First-principles data

We ran ωB97M-V with measured sublimation enthalpies and rev-vdW-DF2's formation energy of the solid on the reaction MoCl4(g) + 10 SiH2Cl2(g) → MoSi2(s) + 8 SiHCl3(g) + 6 H2(g) (remark: this method missed its lab check) and found that its enthalpy of reaction at 298 K is -5.84 eV. When the reaction 5 TiF4(g) + 24 SiH2Cl2(g) → Ti5Si3(s) + 5 SiF4(g) + 16 SiHCl3(g) + 16 H2(g) is calculated with ωB97M-V with measured sublimation enthalpies and rev-vdW-DF2's formation energy of the solid (remark: this method missed its lab check), the enthalpy of reaction at 298 K is -9.92 eV.